When Cu on Hf's site in HfSiO4 [I41/amd] (net spin 4 μB at charge +1 and 3 μB at charge 0) is calculated with r2SCAN (remark: the same atoms are lower as another defect; the spin is unsure; one charge would lose its carrier to a band), the mass-weighted structural difference ΔQ = (Σ mi ΔR_i²)^½ between charge states +1 and 0 is 0.65 amu^½ Å and the peak atomic displacement for the +1/0 charge-state pair is 0.02 angstrom. When the Si₂H₆* → SiH₃SiH₂* + H* step on an Ru(10-15) slab with 2.4 Me-amd per nm² already adsorbed (1.69 nm² cell, Me-amd: N,N'-dimethylacetamidinate) is calculated with optB88-vdW//rev-vdW-DF2 (remark: not checked against measurements; an adsorbate has partly split; an adsorbed state may be short-lived; it may split as it lands), the ΔrE for separately adsorbed species is -0.55 eV. We ran r2SCAN on HSE06 geometries on an Ir-on-Al substitution (Ir(Al)) in alpha-Al₂O₃ (charge -3, spin 1/2, about C1 symmetry, nucleus: O with 4 Al at 1.79 to 2.08 Å, 2.84 Å from the atom with the most spin) (remark: this charge is never the stable one) and found that its eQV_zz/h at the ¹⁷O nucleus is 2.77 MHz and its Voronoi spin population of the atom is 0.009 electrons. We ran HSE06 on the B_Si–H complex near the Si(001)/Si₃N₄ interface (0.7 Å on the silicon side of interface no. 1) (remark: one site in one model) and found that its spin-only total magnetic moment of the supercell, charge state -2 is 0.00 Bohr magnetons. When the reaction Co(cyclo[C(CHCH3)CHCHCHCH])(EtCp)* → Co(EtCp)* + cyclo[C(CHCH3)CHCHCHCH]* on Si-terminated CoSi2(111) precovered with 16.1 Si per nm² (1.49 nm² of surface per periodic cell) is calculated with harmonic transition-state theory on RPBE//rev-vdW-DF2 (remark: DFT didn't follow the whole path), the log10 of the forward rate coefficient in s⁻¹ at 200 °C is -4.1, the log10 of the forward rate coefficient in s⁻¹ at 300 °C is -0.9, the log10 of the forward rate coefficient in s⁻¹ at 400 °C is 1.3 and the log10 of the reverse rate constant in s⁻¹ at 300 °C, per site at unit coverages is -9.8. When the ligand transfer F* + Si(CH3)3(NMe2) → NMe2* + SiF(CH3)3, which hands NMe2 to a top Ga atom (originally bonded to 3 F and 2 O) on fluorinated β-Ga₂O₃(010) with 11.6 F/nm² (simulation cell with a 1.37 nm² cross-section parallel to the surface) is calculated with RPBE//r2SCAN+rVV10 (remark: r2SCAN+rVV10 missed its lab check on barriers; the surface is metastable, as it has a lower form), the E(TS) − E(adsorbed state) is 1.08 eV, the transition-state energy relative to the separated reactants is 1.02 eV and the ETS − E_products(ads) is 0.64 eV. When C in an interstitial position (Cᵢ) in cubic ZnS is calculated with r2SCAN with HSE06 band edges (remark: a lower state may be missing), the highest stable charge q is 3 e and the lowest stable charge state is -2 e. When a Si-on-Hf substitution paired with a Ta-on-Hf substitution (Si(Hf)–Ta(Hf)) in m-HfO₂ (charge 0, spin 1/2, about C1 symmetry, nucleus: Hf with 7 O at 2.04 to 2.24 Å, 3.46 Å from the atom with the most spin) is calculated with PBEsol on HSE06 geometries (remark: hardly checked against measurements for such a metal; the isotropic part lacks core polarization), the A_iso(¹⁷⁷Hf) is 15.0 MHz and the ¹⁷⁷Hf anisotropic hyperfine parameter b (A∥ = a + 2b) is 1.08 MHz.